compound, symmetry, method, result
InCr5S8, P1, r2SCAN shifted to the HSE06 gap, calculated energy difference ΔE (absorption onset minus band gap) 0.12 eV; energy at which direct absorption first reaches 10 per micrometre 1.94 eV; coefficient of direct absorption for 589 nm light 16 per μm; theoretical maximum power conversion efficiency of a 0.5 μm thick solar cell from direct absorption 25.4 %
In2S3, C2/m, r2SCAN+rVV10 shifted to the HSE06 gap, calculated energy difference ΔE (absorption onset minus band gap) 0.23 eV; energy at which direct absorption first reaches 10 per micrometre 3.01 eV; coefficient of direct absorption for 589 nm light 1.6 per μm; theoretical maximum power conversion efficiency of a 0.5 μm thick solar cell from direct absorption 21.3 %
Mn9Fe4O24, Cm, r2SCAN+U shifted to the HSE06 gap, calculated energy difference ΔE (absorption onset minus band gap) 0.39 eV; energy at which direct absorption first reaches 10 per micrometre 3.40 eV; coefficient of direct absorption for 589 nm light 0.00 per μm; theoretical maximum power conversion efficiency of a 0.5 μm thick solar cell from direct absorption 7.8 %
Ba2PuHfN4, P4mm, r2SCAN shifted to the HSE06 gap, calculated energy difference ΔE (absorption onset minus band gap) 0.20 eV; energy at which direct absorption first reaches 10 per micrometre 1.77 eV; theoretical maximum power conversion efficiency of a 0.5 μm thick solar cell from direct absorption 26.2 %